DFT results

We ran B3LYP-D4/C-PCM with 12 explicit outer waters on [Ti(H₂O)₆]3+ in water (S = 1/2 state in an octahedral environment) and found that its mean bond length from Ti to water is 2.066 Å, its mean number of hydrogen bonds donated to the outer waters is 11.5 and its mean number of hydrogen bonds accepted from the outer waters is 1.